Cs2KYCl6 (Fm-3m), on the lattice of Cs2KScCl6 / PBEsol / lowest zone-centre optic mode frequency (negative when imaginary): -52.28 cm-1 / direction-averaged optical dielectric constant: 2.794 / n_∞ (orientational average): 1.671 / linear birefringence (e-ray index minus o-ray index): 0.000
Co2AgAl (P3m1), +2% uniaxial strain along [1-100], other dimensions held / PBEsol / lowest zone-centre optic mode frequency (negative when imaginary): 70.72 cm-1
ScBrI2 (C2/m) / MACE-MPA-0+D3(BJ) (machine-learned potential) / lowest zone-centre optic mode frequency (negative when imaginary): 31.42 cm-1
Cr2Mn3Al (P4/mmm), at 5 GPa / HSE06 / lowest zone-centre optic mode frequency (negative when imaginary): 164.9 cm-1
Heusler MnCo2Si, -0.5% biaxial strain in the (001) plane / PET-OMat-S (machine-learned potential) / lowest zone-centre optic mode frequency (negative when imaginary): 238.9 cm-1
Mg3Zr2 (R-3m), +3% biaxial strain in the (0001) plane / r2SCAN / lowest zone-centre optic mode frequency (negative when imaginary): 66.51 cm-1
disodium peroxide (NaO) (P6_3/mmc) / PBEsol / lowest zone-centre optic mode frequency (negative when imaginary): 99.78 cm-1 / direction-averaged optical dielectric constant: 2.704 / n_∞ (orientational average): 1.644 / linear birefringence (e-ray index minus o-ray index): 0.172
RhPdCu6 (P4/mmm) / PBEsol / lowest zone-centre optic mode frequency (negative when imaginary): 111.6 cm-1 / e-ph resistivity at 300 K (I ∥ ab): 7.580 μΩ·cm / phonon contribution to the c-axis resistivity at 300 K: 6.875 μΩ·cm / total EPC strength λ: 0.198 / electron MFP at 300 K: 14.15 nm